With r2SCAN meta-GGA, we obtain for the (2-1-12) surface of Ta6CN2 (P-31m) a surface energy per unit area of 3.13 J m⁻². With r2SCAN meta-GGA, we obtain for the (110) surface of Ba2MgGe2 (P4/mbm) a surface energy per unit area of 0.51 J m⁻². Calculations on the (20-21) facet of HfZr2 (P-6m2, #187) with r2SCAN meta-GGA yield a surface energy per unit area of 1.86 J m⁻². Calculations on the (111) surface of rock-salt ZrO (Fm-3m) (another cut) with r2SCAN+rVV10 yield a surface energy per unit area of 1.11 J m⁻². Calculations on the (001) facet of Ba4RhPdAg2 (Pm, #6) with r2SCAN meta-GGA yield a surface energy per unit area of 0.30 J m⁻². With r2SCAN+rVV10, we obtain for the (121) facet of AgAlGeSe4 (I-4, #82) (remark: may be polar) a surface energy per unit area of 0.65 J m⁻². With r2SCAN+rVV10, we obtain for the (001) surface of Sr2ZrO4 (Cmce) a surface energy per unit area of 1.16 J m⁻². Calculations on the (0001) facet of Hg2Zr5N4 (R-3m, #166) with r2SCAN meta-GGA yield a surface energy per unit area of 0.78 J m⁻².